Relaxed structures from a DFT study of interstitial Cu at the threading screw (c-type) dislocation in ZnO (P63mc)

They can include metastable forms and reference structures, such as a clean host or a free molecule. Learned potentials proposed many of the starting structures, and made any amorphous part.

The defect in the dipole's cell (CuO336Zn336, charge +1), relaxed in r2SCAN:
673
Lattice="17.7143 -19.567 2.6031 20.9673 19.567 -2.603 0 0 10.4225" pbc="T T T"
O 27.648 12.114 -1.516
O 18.04 12.118 -1.394
O 16.461 14.89 -1.397
O 21.23 12.134 -1.275
O 24.443 12.136 -1.315
O 19.625 14.965 -1.177
O 22.846 14.953 -1.128
Zn 14.747 10.254 -1.035
Zn 27.702 10.236 -0.94
O 21.229 17.766 -0.883
Zn 16.379 7.492 -0.836
Zn 26.058 7.476 -0.777
Zn 17.995 10.25 -0.782
Zn 16.382 13.002 -0.846
Zn 19.59 7.455 -0.651
Zn 21.217 10.258 -0.677
Zn 24.455 10.261 -0.725
Zn 26.094 13.04 -0.727
Zn 19.608 13.062 -0.655
Zn 17.962 4.665 -0.554
Zn 22.826 7.466 -0.629
Zn 22.846 13.051 -0.612
Zn 17.985 15.861 -0.571
Zn 24.428 4.688 -0.481
Zn 21.19 4.68 -0.44
Zn 21.233 15.844 -0.435
Zn 19.575 1.894 -0.194
Zn 22.776 1.906 -0.155
Zn 26.006 1.905 -0.228
O 5.143 4.657 -0.131
Zn 17.919 -0.89 0.127
Zn 1.909 0.897 0.053
Zn 5.134 0.887 0.067
Zn 34.103 0.877 0.122
Zn 37.367 0.888 0.076
O 34.038 4.637 0.118
O 8.31 4.783 0.079
Zn 14.584 -0.888 0.193
Zn 21.173 -0.894 0.157
Zn 8.322 0.843 0.174
O 9.768 2.136 0.164
Zn 24.411 -0.883 0.26
O 29.092 -2.123 0.43
O 9.992 7.469 0.436
Zn 16.333 -3.666 0.527
Zn 27.623 -0.844 0.527
Zn 6.737 3.663 0.483
O 30.831 4.603 0.613
O 11.646 4.658 0.611
O 11.592 10.27 0.61
Zn 26.015 -3.687 0.674
Zn 11.533 1.535 0.75
O 30.925 -4.606 0.813
Zn 13.123 -3.597 0.85
Zn 32.502 3.545 0.802
O 13.21 7.477 0.807
O 29.88 1.629 0.944
Zn 9.828 3.926 0.924
Zn 8.281 6.579 0.863
O 29.238 7.411 0.868
O 14.803 10.282 0.945
Zn 27.589 -6.584 1.034
O 27.631 10.223 1.039
O 8.279 -4.625 1.067
Zn 30.819 -1.691 1.068
O 13.437 2.002 1.083
O 16.416 7.477 1.143
O 16.404 13.098 1.131
Zn 11.561 -6.509 1.219
Zn 29.101 -3.926 1.217
O 32.712 -1.954 1.155
O 9.955 -1.725 1.185
O 27.659 4.553 1.179
O 14.823 4.704 1.156
Zn 11.535 6.53 1.234
O 26.038 7.411 1.2
O 18.015 10.282 1.196
Zn 9.95 -9.332 1.345
Zn 30.921 6.45 1.274
O 19.601 7.444 1.327
O 21.216 10.268 1.302
O 24.431 10.259 1.253
O 19.617 13.1 1.323
O 26.041 13.079 1.254
Zn 30.855 -6.517 1.392
O 5.104 -4.621 1.379
O 17.975 4.619 1.425
O 22.82 7.441 1.352
Zn 13.135 9.34 1.418
O 22.829 13.082 1.366
O 18.008 15.92 1.408
Zn 9.971 -3.702 1.489
Zn 29.375 3.55 1.471
O 21.193 4.63 1.54
O 24.434 4.61 1.501
Zn 29.302 9.282 1.497
O 21.228 15.894 1.543
Zn 8.349 -6.521 1.588
O 6.718 -1.817 1.556
O 35.694 -1.761 1.644
Zn 14.742 12.137 1.585
O 3.505 -1.812 1.707
O 16.325 1.774 1.686
Zn 13.136 3.827 1.667
Zn 27.711 6.478 1.694
Zn 14.746 6.59 1.676
Zn 16.363 9.353 1.725
Zn 27.666 12.064 1.723
Zn 32.522 -3.827 1.752
O 19.544 1.818 1.787
O 22.743 1.835 1.828
O 25.938 1.806 1.786
Zn 26.066 9.296 1.788
Zn 17.982 12.138 1.843
Zn 16.36 14.936 1.831
Zn 17.96 6.527 1.925
Zn 19.592 9.329 1.902
Zn 22.831 9.329 1.929
Zn 24.456 12.117 1.917
Zn 6.762 -3.747 1.981
O 1.894 0.98 2.034
Zn 16.316 3.725 2.017
Zn 21.201 6.54 2.035
Zn 24.45 6.532 1.973
Zn 21.213 12.127 1.957
Zn 3.514 -3.735 2.144
O 17.914 -0.991 2.111
O 21.189 -0.972 2.142
O 5.152 0.981 2.054
O 37.308 0.994 2.054
Zn 26.1 3.763 2.115
Zn 19.593 14.93 2.054
Zn 22.841 14.91 2.103
O 14.554 -1.048 2.226
Zn 11.066 -0.66 2.243
O 8.365 1.007 2.174
O 33.933 1.071 2.156
Zn 19.559 3.746 2.215
O 24.467 -0.969 2.259
Zn 8.267 -0.931 2.259
Zn 34.019 -0.92 2.278
Zn 14.599 0.961 2.303
Zn 22.809 3.766 2.252
Zn 21.22 17.695 2.349
O 19.608 -14.908 2.396
O 19.568 -3.75 2.399
Zn 5.131 -0.959 2.412
Zn 1.891 -0.949 2.448
Zn 37.321 -0.943 2.434
Zn 30.337 0.559 2.379
O 16.347 -14.903 2.457
O 16.314 -3.757 2.505
O 22.822 -3.743 2.465
O 27.71 -1.064 2.535
Zn 17.917 0.947 2.487
O 6.761 3.757 2.474
O 17.973 -12.127 2.593
O 21.22 -12.117 2.586
O 19.59 -9.323 2.633
O 17.96 -6.531 2.612
O 21.201 -6.523 2.586
Zn 21.128 0.956 2.556
Zn 24.278 0.971 2.606
O 24.432 -12.072 2.726
O 16.35 -9.345 2.729
O 22.82 -9.307 2.69
O 24.445 -6.539 2.722
O 26.063 -3.791 2.667
Zn 27.085 0.708 2.742
O 11.542 1.104 2.684
O 14.718 -12.125 2.761
O 14.718 -6.584 2.799
O 13.074 -3.81 2.837
Zn 19.542 -1.831 2.84
Zn 3.52 1.83 2.768
Zn 35.688 1.836 2.797
O 32.43 3.787 2.794
O 8.351 6.571 2.839
O 26.073 -9.322 2.901
Zn 16.276 -1.812 2.864
Zn 22.787 -1.829 2.91
Zn 6.731 1.825 2.892
O 9.953 3.849 2.875
Zn 17.991 -15.875 2.955
Zn 21.222 -15.886 2.96
O 13.094 -9.336 2.979
O 27.677 -6.539 3.013
O 30.883 -1.166 3
Zn 14.763 -15.88 3.083
O 11.462 -12.136 3.061
Zn 17.957 -4.628 3.135
Zn 21.175 -4.627 3.111
Zn 25.983 -1.911 3.121
Zn 5.11 4.633 3.09
Zn 16.376 -13.082 3.235
Zn 19.602 -13.083 3.152
Zn 22.816 -13.085 3.22
Zn 19.584 -7.448 3.238
O 11.484 -6.525 3.199
Zn 24.382 -4.652 3.248
O 29.26 -3.777 3.179
Zn 9.823 1.916 3.2
O 11.597 6.502 3.216
Zn 17.992 -10.278 3.279
Zn 21.198 -10.268 3.265
O 9.876 -9.334 3.323
Zn 16.384 -7.471 3.337
Zn 22.788 -7.44 3.297
Zn 14.766 -4.687 3.311
Zn 34.128 4.667 3.288
O 30.832 6.471 3.258
Zn 14.764 -10.271 3.445
Zn 24.397 -10.234 3.408
O 30.916 -6.487 3.373
Zn 13.191 -1.95 3.406
Zn 32.566 1.938 3.365
Zn 8.257 4.681 3.387
O 13.196 9.303 3.397
Zn 13.144 -13.092 3.454
Zn 26.001 -7.459 3.509
O 9.766 -3.85 3.458
O 29.075 3.731 3.459
O 29.241 9.288 3.479
Zn 13.159 -7.47 3.62
O 8.248 -6.563 3.567
Zn 27.56 -4.681 3.609
O 13.132 3.579 3.635
O 14.78 6.462 3.65
O 14.804 12.121 3.563
Zn 11.548 -10.289 3.748
Zn 27.638 -10.24 3.677
O 32.508 -3.634 3.719
Zn 29.206 -1.887 3.654
O 27.605 6.518 3.671
Zn 9.92 7.449 3.655
O 16.401 9.294 3.702
O 27.631 12.091 3.701
Zn 29.243 -7.436 3.826
Zn 11.541 -4.641 3.799
Zn 30.856 4.567 3.769
O 26.021 9.307 3.765
Zn 11.53 10.257 3.845
O 18.021 12.116 3.819
O 16.438 14.932 3.806
Zn 11.471 4.643 3.864
O 17.991 6.469 3.903
O 19.614 9.296 3.879
O 22.823 9.304 3.907
O 21.228 12.125 3.936
O 24.441 12.134 3.895
Zn 9.945 -7.478 3.98
Zn 30.836 -4.647 4.028
O 6.685 -3.654 3.97
O 11.348 -1.387 3.96
O 30.679 1.44 3.992
O 16.361 3.647 3.994
O 21.207 6.487 4.011
O 24.414 6.479 3.952
O 19.627 14.946 4.035
O 3.475 -3.679 4.123
O 26.004 3.641 4.104
Zn 13.115 7.444 4.057
Zn 29.312 7.425 4.088
O 22.851 14.948 4.083
O 8.195 -0.795 4.239
O 19.579 3.681 4.192
O 22.798 3.68 4.23
Zn 14.743 10.246 4.178
Zn 8.274 -4.778 4.348
Zn 9.561 -2.158 4.332
O 34.044 -0.819 4.278
O 14.59 0.84 4.3
Zn 14.672 4.609 4.345
Zn 27.691 10.215 4.279
Zn 16.367 13.037 4.348
O 21.241 17.753 4.329
Zn 32.309 -1.777 4.415
O 1.871 -0.89 4.426
O 5.077 -0.879 4.391
O 37.317 -0.881 4.411
Zn 12.734 1.724 4.365
Zn 27.632 4.728 4.413
Zn 16.338 7.437 4.372
Zn 26.049 7.468 4.43
Zn 17.974 10.241 4.424
O 17.916 0.891 4.462
O 21.162 0.898 4.532
Zn 28.865 2.107 4.469
Zn 21.21 10.249 4.535
Zn 24.449 10.259 4.484
Zn 26.088 13.046 4.485
Zn 5.11 -4.662 4.605
O 27.448 0.785 4.604
O 24.372 0.892 4.578
Zn 19.572 7.446 4.557
Zn 22.819 7.458 4.585
Zn 19.601 13.044 4.556
Zn 22.842 13.047 4.599
O 3.566 1.881 4.748
Zn 17.919 4.646 4.659
Zn 24.424 4.672 4.719
Zn 17.988 15.832 4.653
O 19.59 -1.871 4.82
Zn 35.656 -1.856 4.83
Zn 16.213 1.857 4.814
O 35.794 1.921 4.772
Zn 21.176 4.67 4.769
Zn 21.234 15.833 4.775
O 17.973 -15.802 4.934
O 21.228 -15.813 4.94
Zn 3.487 -1.883 4.946
Zn 6.69 -1.877 4.879
O 16.344 -1.877 4.851
O 22.854 -1.867 4.889
O 6.855 1.866 4.876
Zn 19.517 1.887 5.013
O 14.717 -15.789 5.06
O 19.605 -13.031 5.13
O 17.962 -4.647 5.114
O 21.217 -4.642 5.09
O 26.135 -1.883 5.098
O 10.191 1.884 5.132
Zn 22.748 1.903 5.084
Zn 25.922 1.952 5.126
O 5.178 4.65 5.073
O 16.353 -13.027 5.213
O 22.843 -13.025 5.2
O 21.22 -10.233 5.243
O 19.596 -7.439 5.216
O 24.475 -4.644 5.229
O 17.988 -10.253 5.255
O 16.38 -7.486 5.313
O 22.838 -7.428 5.275
O 14.787 -4.779 5.29
Zn 17.963 -0.888 5.334
Zn 1.938 0.903 5.259
Zn 5.186 0.891 5.282
Zn 34.245 0.88 5.337
Zn 37.398 0.906 5.265
O 32.78 2.166 5.315
O 34.167 4.806 5.267
Zn 17.989 -17.725 5.362
O 13.106 -12.996 5.429
O 14.73 -10.232 5.422
O 24.453 -10.216 5.384
O 13.323 -2.136 5.381
Zn 21.2 -0.895 5.37
Zn 14.767 -0.845 5.405
Zn 8.528 0.883 5.375
O 8.427 4.656 5.356
O 26.084 -7.435 5.486
Zn 24.451 -0.883 5.472
Zn 19.605 -14.938 5.629
O 13.096 -7.467 5.602
O 27.724 -4.625 5.578
Zn 19.585 -3.675 5.634
O 10.008 7.46 5.634
Zn 16.376 -14.937 5.703
O 11.486 -10.273 5.729
O 27.698 -10.24 5.655
Zn 16.353 -3.666 5.717
Zn 22.814 -3.678 5.696
O 29.542 -1.753 5.668
Zn 27.73 -0.904 5.71
Zn 6.761 3.661 5.715
Zn 17.998 -12.136 5.828
Zn 21.208 -12.119 5.819
O 29.32 -7.442 5.805
Zn 17.986 -6.483 5.838
Zn 21.199 -6.479 5.821
O 11.443 -4.656 5.796
O 11.64 4.655 5.836
O 30.771 4.656 5.774
O 11.592 10.268 5.824
Zn 19.598 -9.302 5.866
Zn 22.804 -9.291 5.93
Zn 26.027 -3.68 5.946
Zn 30.998 1.556 5.917
Zn 14.778 -12.119 5.977
Zn 24.399 -12.096 5.973
Zn 16.398 -9.339 5.963
O 9.873 -7.475 5.963
Zn 14.804 -6.588 6.05
Zn 24.421 -6.487 5.959
O 30.941 -4.643 6.003
Zn 11.552 -1.552 5.955
Zn 32.61 3.982 6.044
O 13.198 7.457 6.032
Zn 26.03 -9.305 6.133
Zn 13.258 -3.933 6.128
Zn 9.971 3.583 6.065
Zn 8.339 6.493 6.056
O 29.22 7.465 6.071
Zn 13.156 -9.341 6.207
Zn 27.646 -6.499 6.236
O 14.799 10.271 6.155
Zn 11.546 -12.156 6.297
O 8.258 -4.705 6.323
Zn 29.273 -3.643 6.319
O 9.648 -2.004 6.275
O 14.803 4.621 6.318
O 16.399 7.45 6.347
O 27.639 10.277 6.258
O 16.423 13.058 6.327
Zn 11.547 -6.536 6.4
O 13.127 1.718 6.431
O 29.078 1.989 6.415
O 27.571 4.698 6.392
O 26 7.477 6.406
O 18.013 10.258 6.401
Zn 9.948 -9.348 6.549
O 32.502 -1.792 6.458
Zn 11.522 6.501 6.471
Zn 30.903 6.522 6.468
O 19.602 7.439 6.535
O 21.216 10.269 6.513
O 24.421 10.285 6.461
O 19.623 13.09 6.535
O 26.053 13.101 6.464
Zn 30.848 -6.509 6.632
O 5.104 -4.615 6.584
O 17.978 4.623 6.642
O 22.814 7.447 6.563
Zn 13.134 9.325 6.626
O 22.833 13.089 6.576
O 18.022 15.911 6.638
Zn 13.111 3.693 6.733
O 21.203 4.624 6.749
O 24.425 4.62 6.699
Zn 29.305 9.329 6.716
Zn 8.337 -6.594 6.836
Zn 9.943 -3.837 6.849
O 35.721 -1.814 6.815
O 16.365 1.818 6.81
Zn 14.733 6.515 6.846
Zn 14.746 12.129 6.782
O 21.243 15.89 6.753
Zn 32.472 -3.738 6.855
O 3.516 -1.811 6.927
O 6.748 -1.773 6.851
Zn 29.292 3.866 6.854
Zn 27.672 6.592 6.92
Zn 16.356 9.328 6.925
O 19.574 1.82 6.993
Zn 26.065 9.354 7.003
Zn 16.399 14.873 7.045
Zn 30.891 -0.942 7.103
O 22.815 1.82 7.059
O 26.055 1.805 7.075
Zn 17.957 6.532 7.132
Zn 19.596 9.322 7.11
Zn 22.834 9.335 7.139
Zn 17.996 12.109 7.05
Zn 24.468 12.14 7.128
Zn 6.762 -3.726 7.181
O 1.949 0.975 7.24
O 37.42 0.978 7.247
Zn 16.318 3.747 7.238
Zn 21.202 6.535 7.242
Zn 24.446 6.54 7.182
Zn 21.224 12.126 7.169
O 18.037 -17.671 7.339
O 17.95 -0.979 7.322
O 5.2 0.991 7.265
O 34.322 0.977 7.3
Zn 26.085 3.778 7.342
Zn 19.614 14.918 7.265
Zn 22.862 14.916 7.314
Zn 3.516 -3.735 7.361
O 14.726 -1.014 7.406
O 21.213 -0.971 7.351
Zn 34.086 -0.948 7.448
O 8.554 1.049 7.407
Zn 19.567 3.747 7.418
Zn 8.466 -0.961 7.479
O 24.479 -0.971 7.451
Zn 12.023 0.629 7.471
Zn 14.813 0.924 7.497
Zn 22.819 3.756 7.465
O 19.632 -14.907 7.608
O 19.589 -3.742 7.613
Zn 37.324 -0.954 7.626
Zn 5.142 -0.948 7.638
Zn 27.803 1.042 7.648
Zn 21.259 17.692 7.557
O 16.377 -14.895 7.682
O 16.335 -3.754 7.707
O 22.839 -3.739 7.675
Zn 1.897 -0.951 7.659
O 27.783 -0.953 7.703
O 31.262 0.884 7.67
Zn 17.942 0.962 7.681
O 6.782 3.756 7.693
O 17.996 -12.12 7.805
O 21.242 -12.12 7.798
O 19.605 -9.323 7.845
O 17.977 -6.529 7.819
O 21.216 -6.524 7.799
Zn 21.174 0.96 7.757
Zn 24.42 0.967 7.815
O 24.477 -12.116 7.948
O 16.374 -9.324 7.939
O 22.842 -9.315 7.906
O 24.459 -6.516 7.936
O 26.084 -3.709 7.917
O 11.54 -1.133 7.901
O 14.768 -12.062 7.956
O 14.742 -6.569 8.027
Zn 3.567 1.836 7.976
Zn 6.825 1.807 8.04
O 32.501 3.867 8.004
O 8.367 6.576 8.031
O 26.08 -9.323 8.109
O 13.136 -3.856 8.08
Zn 16.357 -1.825 8.137
Zn 19.573 -1.822 8.057
Zn 22.818 -1.821 8.12
Zn 35.883 1.846 8.085
Zn 32.872 1.952 8.124
O 10.019 3.8 8.053
Zn 18.012 -15.875 8.168
Zn 21.247 -15.885 8.168
O 13.102 -9.317 8.187
O 27.686 -6.535 8.209
Zn 14.775 -15.877 8.281
O 11.477 -12.109 8.283
Zn 17.981 -4.629 8.335
Zn 21.197 -4.627 8.321
O 29.312 -3.729 8.301
Zn 26.064 -1.769 8.312
Zn 5.132 4.624 8.313
Zn 16.391 -13.07 8.436
Zn 19.619 -13.083 8.364
Zn 22.835 -13.093 8.435
Zn 19.599 -7.448 8.448
O 11.484 -6.502 8.383
Zn 13.265 -1.928 8.43
O 30.85 6.492 8.448
Zn 18.006 -10.273 8.492
Zn 21.214 -10.269 8.476
O 9.877 -9.297 8.53
Zn 22.809 -7.44 8.505
Zn 24.415 -4.62 8.463
Zn 8.322 4.674 8.523
O 11.596 6.516 8.451
Zn 24.421 -10.264 8.611
Zn 16.409 -7.461 8.563
O 30.908 -6.478 8.613
Zn 14.83 -4.687 8.596
Zn 9.906 1.937 8.614
Zn 34.206 4.682 8.571
O 13.199 9.32 8.606
Zn 13.207 -12.972 8.692
Zn 14.786 -10.225 8.662
Zn 26.014 -7.455 8.707
Zn 27.617 -4.654 8.74
O 13.317 3.841 8.701
O 29.248 9.291 8.694
Zn 13.161 -7.449 8.819
O 8.298 -6.465 8.811
O 32.565 -3.745 8.842
O 9.946 -3.593 8.817
O 29.233 3.81 8.818
O 14.831 6.553 8.827
O 14.812 12.126 8.764
Zn 27.639 -10.254 8.885
Zn 29.116 -1.885 8.884
O 27.617 6.526 8.896
Zn 9.918 7.448 8.876
O 16.417 9.332 8.905
Zn 11.549 -10.251 8.959
Zn 29.236 -7.437 9.042
Zn 11.541 4.628 9.037
O 26.03 9.317 8.98
Zn 11.609 -4.65 9.051
Zn 31.01 4.626 9.069
O 18.007 6.485 9.114
O 19.625 9.3 9.089
O 22.828 9.312 9.118
Zn 11.527 10.25 9.054
Zn 9.964 -7.447 9.213
Zn 30.836 -4.615 9.234
O 6.72 -3.648 9.159
O 11.743 1.361 9.185
O 16.397 3.652 9.228
O 21.216 6.493 9.22
O 24.42 6.491 9.161
Zn 13.132 7.458 9.247
O 3.501 -3.677 9.339
O 30.917 -1.087 9.27
O 26.004 3.683 9.32
Zn 29.331 7.426 9.311
O 34.202 -0.81 9.448
O 19.603 3.684 9.398
O 22.808 3.694 9.443
Zn 6.738 -7.434 9.534
Zn 8.399 -4.618 9.517
Zn 10.312 -1.734 9.541
O 8.479 -0.837 9.478
O 14.899 0.787 9.477
Zn 32.681 -1.974 9.594
O 1.911 -0.894 9.639
O 5.161 -0.889 9.615
O 37.366 -0.881 9.61
Zn 13.524 2.142 9.562
Cu 28.704 2.204 9.568
Zn 27.658 4.732 9.639
Zn 14.802 4.767 9.605
O 18.005 0.879 9.659
O 21.192 0.892 9.733
Zn 30.874 0.877 9.699
Zn 5.154 -4.64 9.818
O 27.565 0.773 9.845
O 24.388 0.888 9.792
Zn 6.854 -1.859 9.982
O 19.557 -1.871 10.038
O 3.526 1.882 9.956
O 6.759 1.881 10.027
O 18 -15.803 10.15
O 21.247 -15.808 10.148
Zn 3.545 -1.876 10.147
O 16.262 -1.865 10.121
O 22.822 -1.87 10.104
Zn 35.738 -1.864 10.081
Zn 16.386 1.876 10.137
O 32.512 1.893 10.108
O 35.72 1.886 10.063
O 14.75 -15.796 10.274
O 19.605 -13.023 10.342
O 17.931 -4.642 10.317
O 21.193 -4.644 10.301
O 26.071 -1.871 10.299
O 16.359 -13.012 10.418
O 22.842 -13.035 10.412
O 19.576 -7.434 10.427
O 24.44 -4.655 10.441
O 12.938 -1.89 10.36
O 17.973 -10.233 10.47
O 21.21 -10.233 10.453
O 16.338 -7.44 10.538
O 22.819 -7.434 10.482
Zn 18.064 -17.725 10.582
O 14.729 -10.219 10.64
O 24.437 -10.235 10.586
O 14.677 -4.657 10.565
O 13.133 -12.993 10.667
O 26.04 -7.483 10.685
O 27.626 -4.758 10.72
Zn 19.629 -14.929 10.84
O 13.081 -7.452 10.799
Zn 19.562 -3.678 10.842
Zn 16.408 -14.919 10.897
O 11.489 -10.254 10.936
O 27.693 -10.242 10.867
Zn 22.792 -3.682 10.905
Zn 18.002 -12.119 11.037
Zn 21.214 -12.119 11.03
O 29.308 -7.445 11.024
Zn 21.187 -6.481 11.03
O 11.452 -4.656 11.023
Zn 19.594 -9.297 11.077
Zn 22.8 -9.296 11.135
Zn 17.972 -6.474 11.057
Zn 14.803 -12.097 11.209
Zn 24.408 -12.115 11.171
Zn 16.386 -9.301 11.177
O 9.884 -7.458 11.189
Zn 14.749 -6.501 11.248
Zn 24.405 -6.495 11.163
Zn 26.01 -9.34 11.344
Zn 13.156 -9.316 11.421
Zn 11.56 -12.131 11.504
O 17.999 -17.679 12.562
